Simulation summary

quartz-type GeO2, point defect Pt(i), growth conditions chosen to minimise the dopant's formation energy, Pt chemical potential 0 eV referenced to the element by r2SCAN with HSE06 band edges (remark: a lower state may be missing; not checked against measurements) -> defect formation energy ΔHD,q (q = +1, EF = EV) 0.56 eV, defect formation energy ΔHD,q (q = 0, EF = EV) 3.48 eV
Al1 F3, recoiling F atom, α-AlF3 lattice, atom bound to 2 Al, 176-atom simulation cell, 0 K, knock-on along [0.7 0.3 -1 0.95], 28° from the nearest bond direction, trajectory line passing 0.8 Å from the F atom 5.0 Å in front, single simulation with 42.8 eV given to the recoil by r2SCAN molecular dynamics -> PKA displacement at t = 2.7 fs 0.55 angstrom, PKA displacement at t = 4.35 fs 0.86 angstrom, PKA displacement at t = 6.13 fs 1.12 angstrom, PKA displacement at t = 9.05 fs 1.44 angstrom, PKA displacement at t = 13.76 fs 1.71 angstrom, PKA displacement at t = 20.8 fs 2.00 angstrom
a-In-Ga-O (cation ratio In:Ga = 1:1), Ga atom (bonded to 5 O; 3.74 Å from the defect) at an O vacancy with one H 3.2 Å away (charge -1; as H on metal; the missing O was bonded to 3 In and 1 Ga; the metals nearest to the vacant site are Ga at 1.7 Å, In at 1.8 Å, In at 2.5 Å, Ga at 3.6 Å and Ga at 3.7 Å) by LAK on r2SCAN geometries (remark: such values missed their lab check; a learned potential made the glass; metals trap two of the electrons, and in HSE06 such forms are almost never as stable as charge +1) -> NQCC C_Q for Ga-71 12.7 MHz
MoSi2 (I4/mmm), Zr on Mo's site, rich limits set by the pure elements or spontaneous vacancies, ignoring other compounds by PBEsol on r2SCAN geometries (remark: not checked against measurements; may not be converged with the cell's size) -> solution energy of Zr under Mo-rich conditions, relative to bulk Zr 1.05 eV, solution energy of Zr under Si-rich conditions, relative to bulk Zr -0.75 eV
amorphous In-Ga-Zn oxide (In:Ga:Zn = 2:3:1), O atom (bonded to 1 In and 2 Ga; to 2 In and 1 Ga without the defect; 3.68 Å from the defect) at interstitial H (charge +1; as a hydroxyl; nearest metals Ga at 2.4 Å, Ga at 2.5 Å, Ga at 2.9 Å, Ga at 2.9 Å and In at 3.4 Å) by DFT-r2SCAN (remark: not checked against measurements; a learned potential made the glass; without the cell's charged background, about 0.2 eV higher per unit of positive charge; with the core hole its sign may differ) -> initial-state oxygen 1s core-electron binding energy minus its mean value in the film without defects -0.02 eV, initial-state O 1s core-level binding energy shift relative to the same atom in the defect-free structure 0.48 eV
α-cristobalite SiO2(101) surface with 4.9 single silanol groups/nm², reaction O-ZrI3* + H2O → O-ZrI2(OH)* + HI (co-reactant's ligand exchange; following O-H* + ZrI4 → O-ZrI3* + HI; the grafted Zr is bonded to one O and one OH of the surface), cell area 1.63 nm² by transition-state theory on RPBE//r2SCAN+rVV10 (remark: r2SCAN+rVV10 missed its lab check on barriers) -> log_10 r for barrier crossing from the gas phase (r in s⁻¹ per unoccupied site, p = 1 Torr, T = 200 °C) -2.4, log_10 r for barrier crossing from the gas phase (r in s⁻¹ per unoccupied site, p = 1 Torr, T = 300 °C) -1.6, log_10 r for barrier crossing from the gas phase (r in s⁻¹ per unoccupied site, p = 1 Torr, T = 400 °C) -1.1, log10 of the first-order rate constant in s⁻¹ for barrier crossing from the adsorbed state at 100 °C -1.8, log10 of the first-order rate constant in s⁻¹ for barrier crossing from the adsorbed state at 200 °C 1.2, log10 of the first-order rate constant in s⁻¹ for barrier crossing from the adsorbed state at 300 °C 3.1
V_Ga close to the coherent Al0.5Ga0.5N/GaN(0001) heterointerface, Al0.5Ga0.5N strained to GaN, 1.0 Å into the GaN from interface 1 (Ga-face (0001) GaN against Al0.5Ga0.5N), site bonded to 4 N by DFT-HSE06 (remark: one site in one model) -> net spin moment, q = -3 0.00 Bohr magnetons, shortest N···N separation across the vacancy, charge state -3 3.48 angstrom
surface reaction Mo(NH3)P(PF3)2(ads) → MoP(PF3)2(ads) + NH3(ads) on Mo/N-terminated β-Mo2N(001) by harmonic transition-state theory on optB88-vdW//rev-vdW-DF2 (remark: the same calculation in rev-vdW-DF2 missed its lab check on barriers; the program warned about an electronic state) -> log10 kb (s⁻¹ per site, unit coverages) at 300 °C 5.7
near-interface V_Mo in a-HfO2/1L MoS2, distance 3.1 Å from interface 2 into the MoS2 monolayer, site bonded to 6 S atoms by HISS (remark: one site in one model; a metastable level in HSE06; the carrier is trapped on other atoms nearby; not converged with the cell's size; the same calculation in HSE06 missed its lab check) -> (+1/0) charge transition level above the VBM of monolayer MoS2 1.33 eV
Al1 Sc1 (Pm-3m), dissolved Au, element-rich limits at μi = μi(pure element) or where a vacancy formation energy reaches zero, other compounds neglected by PBEsol on r2SCAN geometries (remark: the same calculation in r2SCAN missed its lab check; this route is in doubt) -> activation energy for Sc-vacancy-mediated diffusion at equilibrium under Sc-rich conditions, referenced to the most stable site 4.08 eV, equilibrium activation energy for diffusion by the Al vacancy mechanism, relative to its most stable site (Sc-rich limit) 3.00 eV, equilibrium activation energy for diffusion by the Sc vacancy mechanism, relative to its most stable site (Al-rich limit) 1.50 eV, activation energy for Al-vacancy-mediated diffusion at equilibrium under Al-rich conditions, referenced to the most stable site 4.16 eV
Si (Fd-3m), Hf on Si's site at the Frank partial of interstitial type, Burgers vector 1/3⟨111⟩, line along ⟨110⟩, fault plane (111), core structure: 5/7 ring, with every atom fourfold, one defect per 15.4 Å of line by DFT-r2SCAN (remark: this method missed its lab check) -> segregation energy to the dislocation with EF at VBM + 0.16 eV, sign chosen so that positive means attraction 2.15 eV, segregation energy to the dislocation with EF at VBM + 0.42 eV, sign chosen so that positive means attraction 2.15 eV
hydroxylated hexagonal La2O3(0001), with 10.0 OH per nm², surface O atom (bonded to H and 2 La, and to Ti of the adsorbate; 0.1 Å above the adsorbate-free surface's top heavy atom) beside the adsorbed product of the step O-Ti(NMe2)3* + H2O → O-Ti(NMe2)2(OH)* + HNMe2 (earlier: Ti(NMe2)4 binds at O-H and loses NMe2 as HNMe2), coverage 0.83 per nm² by PBEsol ΔSCF on r2SCAN+rVV10 geometries (remark: its lab check passed, but had no case like this; one of several forms of this termination; the surface is metastable, as it has a lower form; the substrate's O line converged slowly; the product may have lower forms; a little less sure, as it converged slowly) -> O 1s BE shift from the substrate signal 2.32 eV
ZrCp(NMe2)3 adsorbed on bare β-Ga2O3(010), non-dissociative adsorption, θ = 0.73 nm⁻² by rev-vdW-DF2//r2SCAN+rVV10 (remark: not checked against measurements; the surface is metastable, as it has a lower form; a bond of the surface opens) -> adsorption energy, negative when adsorption is favourable -4.09 eV
splitting of CCCHCHCO* into co-products CHCHCC* and CO* on the (100) face of iridium by harmonic transition-state theory on r2SCAN+rVV10//rev-vdW-DF2 (remark: the same calculation in rev-vdW-DF2 missed its lab check on barriers) -> log10 kf(200 °C) in s⁻¹ 10.4, log10 kf(300 °C) in s⁻¹ 10.9, log10 kf(400 °C) in s⁻¹ 11.2, log10 kb (s⁻¹ per site, unit coverages) at 300 °C 0.8
amorphous In-Ga-Zn oxide (In:Ga:Zn = 1:4:1), Ga atom (bonded to 4 O; 3.29 Å from the defect) at an O vacancy (charge +2; the missing O was bonded to 3 Ga; nearest metals Ga at 2.4 Å, Ga at 2.7 Å, Ga at 2.9 Å, Ga at 3.3 Å and Ga at 3.5 Å) by DFT-r2SCAN (remark: such values missed their lab check; a learned potential made the glass) -> NQCC C_Q for Ga-71 23.7 MHz, electric field gradient asymmetry parameter 0.31
B4 ZnO, point defect Re(Zn), charge +2, spin 3/2, about Cs symmetry, nucleus: O with 1 Re at 1.98 Å and 3 Zn at 1.99 to 2.09 Å, 1.98 Å from the atom with the most spin, mean of 2 alike by DFT-HSE06 -> a_iso(¹⁷O) -14.2 MHz, ¹⁷O anisotropic hfi parameter (A∥ − a)/2 4.73 MHz, ¹⁷O quadrupolar coupling constant CQ -3.24 MHz, asymmetry parameter η 0.53, spin density integrated over the atom's Voronoi cell 0.145 electrons, net s-electron spin within the atom's projector augmented-wave sphere 0.005 electrons
β-Si3N4 (P63/m), Mg on Si's site next to Mg on Si's site, in its lowest form at each charge by DFT-HSE06 (remark: not checked against measurements) -> relaxation volume (charge state -2, electron reservoir at the VBM) 15.4 Å3, trace of the relaxation volume tensor for q = -2, EF at the CBM 11.0 Å3, slope of defect formation energy vs. (001) biaxial tensile strain, charge state -2, Fermi level at VBM -444 meV/%, strain sensitivity of the defect formation energy under [100] uniaxial tensile stress, signed minimum over orientations (q = -2, Fermi level at VBM) -187 meV/%, strain coefficient of the formation energy (tension positive) for uniaxial loading along [100] with free lateral relaxation, most positive over orientations, charge -2, Fermi level at EV -91 meV/%
sphalerite-type CdTe, point defect Ge(Cd), overall spin moment 1 μB when the defect charge is +1, 0 μB when it is 0 by DFT-HSE06 (remark: such energies were too low in their lab check) -> Eem^vert (e⁻ capture, initial q = +1) 0.49 eV, vertical photoionization energy for electron emission from charge state 0 1.06 eV, vertical emission energy for recombination of a valence band hole with the defect in charge state 0 0.45 eV, vertical valence-band-to-defect transition energy, initial charge +1 1.03 eV
a-La2Si2O7, one triplet O2 molecule, site of lowest insertion energy in one supercell, nearest atom of the unperturbed glass 2.81 Å from its center, tightest contact O–O 2.65 Å by r2SCAN+rVV10 (remark: not checked against measurements; a learned potential made the glass; the search can miss sites where the gas takes an electron or reacts) -> solution energy E_sol (gas-phase reference, negative = bound) -0.27 eV, zero-point energy correction to the solution energy 0.03 eV
clean cubic TaN(100) in a distorted geometry, C atom (bonded to 2 H and 2 C; 2.7 Å above the adsorbate-free surface's top heavy atom) of intact adsorbed Ru(EtCp)2, surface coverage 0.65 nm⁻² by PBEsol ΔSCF on r2SCAN+rVV10 geometries (remark: its lab check passed, but had no case like this; the thin slab distorts; the surface is metastable, as it has a lower form; a lower magnetic state wasn't used; partly dissociated, with a bond stretched by over 18%; the slab is probably too thin, so it may be 0.4 eV off; a bond of the surface opens) -> C 1s core-level binding energy (CLBE, Fermi-level reference, aligned to one measured peak) 285.48 eV
ordered Hf0.5Zr0.5O2 (Pc), point defect N(O), at an O site coordinated by 2 Hf and 2 Zr (mean distance 2.19 Å), magnetic moment 1 μB in charge state 0 and 0 μB in charge state -1, metastable configuration in charge state 0 by DFT-HSE06 (remark: one charge is never the lowest (negative U)) -> (0/1−) level relative to the valence band maximum 1.52 eV, (0/1−) level's depth below the conduction band minimum 4.10 eV
Al(CH3)F adsorbed on Al-terminated D023-ZrAl3(110) by optB88-vdW//rev-vdW-DF2 (remark: the same calculation in rev-vdW-DF2 missed its lab check) -> formation energy relative to Al(s), CH4(g), HF(g) and H2(g) -2.10 eV
reaction HI* → H* + I* on Ru(0001) precovered with 1.9 (Cp) per nm², supercell area of 1.59 nm² by RPBE//rev-vdW-DF2 (remark: any barrier to entering the layer is left out) -> transition-state level on the energy profile, with the gas-phase reactant as zero 0.25 eV
NiCl2 bulk (R-3m), etch reaction NiCl2(s) + 2 CH3COOH(g) → Ni(CH3COO)2(g) + 2 HCl(g) by r2SCAN+rVV10 (remark: a structure isn't fully relaxed; another spin state is close in energy) -> overall reaction energy per atom removed 2.78 eV
Cu substituting for Al at the coincidence interface of NiAl(110) with N-terminated wurtzite AlN(000-1), substituting for Al 0.9 Å from the interface plane, one solute atom per 0.93 nm², matched at 8:11 surface cells, rotated by 12.4°, AlN strained by 3.7% and -2.7% by DFT-r2SCAN (remark: not checked against measurements; an idealized interface, with no sites tried inside the AlN) -> bulk-to-segregation-site energy difference for the solute, substitutional in bulk NiAl as reference (negative = exothermic segregation) -0.25 eV
a-Ga-Zn-O (cation ratio Ga:Zn = 5:1), Zn atom (neighbours O at 1.91, 1.95, 1.99 and 2.03 Å; nearest metal Ga at 2.83 Å; 2.49 Å from the defect) at an O vacancy (charge +2; the missing O was bonded to 2 Ga and 1 Zn; nearest metals Ga at 2.0 Å, Ga at 2.1 Å, Zn at 2.5 Å, Ga at 3.6 Å and Zn at 3.7 Å) by DFT-r2SCAN (remark: such values missed their lab check; a learned potential made the glass) -> QCC C_Q for Zn-67 17.4 MHz, electric field gradient asymmetry parameter 0.45
monoclinic HfO2 (P21/c), S on O's site next to Sn on Hf's site, charge -1, spin 1/2, on the O site with 3 Hf at a mean 2.08 Å, about C1 symmetry, nucleus: O with 2 Hf at 2.01 to 2.09 Å and 1 Sn at 2.04 Å, 2.04 Å from the atom with the most spin by DFT-HSE06 (remark: this charge is never the stable one) -> spin-up minus spin-down p occupation in the atom's PAW sphere 0.029 electrons
hydroxylated α-Al2O3 (0001) facet with bridge-bonded OH at a surface concentration of 15.3/nm², O atom (in C4H10AlO3; bonded to 2 O) of the adsorbed product of the step O-AlEt2* + O3 → O-AlEt(CH2CH2-OOOH)* (earlier: AlEt3 monomer binds at O-H and loses Et as C2H6), surface coverage 0.73 nm⁻² by r2SCAN ΔSCF on r2SCAN+rVV10 geometries (remark: not checked against measurements; the product may have lower forms) -> initial-state part of the O 1s shift (relative to O bonded to 2 O in gaseous O3) -5.56 eV
h-BN (P63/mmc), O(N)-O(N) associate, at the measured lattice, charge -1, spin 1/2, about C1 symmetry, nucleus: N with 3 B at 1.40 to 1.45 Å, 2.39 Å from the atom with the most spin by DD-PBE0 on HSE06 geometries -> ¹⁴N Fermi contact hyperfine constant 0.88 MHz, axial part b of the ¹⁴N hyperfine interaction (A∥ = a_iso + 2b) 1.35 MHz, spin density integrated over the atom's Voronoi cell 0.024 electrons
protolytic elimination of HBr from SiBr3Cl + HCl to form SiBr2Cl2 in the gas phase by transition-state theory with Eckart tunneling on r2SCAN-D4//ωB97X-D3(BJ) (remark: the same calculation in ωB97M-V missed its lab check on rates) -> log10(k∞/cm³ molecule⁻¹ s⁻¹) at 100 °C -34.1, log10(k∞/cm³ molecule⁻¹ s⁻¹) at 200 °C -29.7, log10(k∞/cm³ molecule⁻¹ s⁻¹) at 300 °C -26.7, log10(k∞/cm³ molecule⁻¹ s⁻¹) at 400 °C -24.7
Sn-substituted wurtzite ZnO (cation-site fraction 4.17%) with compensating cation vacancies (cation-site fraction 4.17%), unstressed, one Zn44Sn2O48 SQS, +P to −P along the lowest unconstrained path located, 48 f.u. switched by HSE06 on r2SCAN+rVV10 geometries (remark: not checked against measurements) -> energy barrier to polarisation reversal, ΔEb 39.8 meV per formula unit
N2 O1 Si2 (Cmc21), point defect Cr(Si), charge 0, spin 1, about C1 symmetry, nucleus: Si with 1 O at 1.62 Å and 3 N at 1.71 to 1.73 Å, 2.98 Å from the atom with the most spin, mean of 3 alike by DD-PBE0 on HSE06 geometries (remark: the isotropic part lacks core polarization) -> Si-29 contact hyperfine constant -9.41 MHz, ²⁹Si anisotropic hyperfine parameter b (with A∥ = a + 2b) -0.98 MHz